DFT results

Al<sub>3</sub>PSb<sub>2</sub> (I-4m2), at 1.5 GPa by HSE12s -> computed band gap 1.4 eV
Ga<sub>2</sub>Al (C2/m) by HSE -> computed band gap 0.0 eV